Simulation summary

Within BLYP, Rh7Zn (Fm-3m) is found to have a volume of 14.8 Å³ per atom.
Within DFT-PBEsol, TaIr2Co (Amm2) is found to have an elastic Debye temperature of 421.5 K.
Within rVV10, C20H14N2O2 (P-1) is found to have a calculated band gap of 1.82 eV.
Within PET-OMat-S (machine-learned potential), Pd2Ge3 (P6_3/mmc) is found to have an elastic constant C44 of 28.70 GPa, a Poisson's ratio (Hill average) of 0.382, a longitudinal speed of sound in a polycrystal of 4.057 km/s, a transverse speed of sound in a polycrystal of 1.771 km/s and an elastic Debye temperature of 226.1 K.
Within DFT (r2SCAN), La2YMn4Sn4 (Immm) (remark: not the ground state) is found to have a lattice constant a of 4.700 Å, a lattice constant b of 7.374 Å, a lattice constant c of 15.34 Å, a density of 6.632 g/cm³, a mean distance to the nearest neighbour of 2.906 Å and a shortest distance from Y to its first shell of neighbours of 3.205 Å.
Pt3Ni4 (R3) was studied in DFT (r2SCAN), where its lattice constant a equals 6.930 Å, its lattice constant c equals 6.492 Å, its density equals 15.13 g/cm³ and its mean distance to the nearest neighbour equals 2.562 Å.
Within B3PW91, CsVCl6 (F-43m) is found to have a calculated band gap of 2.41 eV.
Within DFT (r2SCAN), Cs2CuAuCl2Br4 (I4/mmm) (uniaxially strained by -3% along [100], zero transverse strain) is found to have a calculated band gap of 0.44 eV.
MoReSe4 (P-6m2) was studied in rev-vdW-DF2, where its magnetic moment equals 0.06 μB per atom.
Within DFT (LDA), CdCN2 (P6_3/mmc) (remark: doubtful: it includes the strain energy of another functional's geometry) is found to have a formation energy of -0.15 eV per atom.
Within DFT-PBEsol, full-Heusler MnCo2Si is found to have a lattice constant a of 5.560 Å, a density of 7.764 g/cm³, a mean distance to the nearest neighbour of 2.407 Å, a shortest distance from Mn to its first shell of neighbours of 2.407 Å and a longest distance from Mn to its first shell of neighbours of 2.407 Å. As measured, it has a = 5.654 Å (L21, 298 K).
Ru6CuRhAl16 (C2/m) (+2% biaxial strain parallel to (001)) was studied in BEEF-vdW, where its density of states within about 0.4 eV of the Fermi level equals 0.275 states/eV per atom.